Calculated properties

TiZr$_2$HfO$_8$ [I$\bar{4}$, no. 82]
functional: PBEsol
remark: doubtful: the cell and its end members may not have kept one structure
energy of mixing from HfZr3O8 and HfTi3O8 in the I-42m structure: -20.48 meV/atom